According to DFT (LDA), the (010) surface of magnesium tantalum nitride Mg₂TaN₃ [C2/m] (13.9 Å thin film) has a calculated Eg (direct) of 0.254 eV.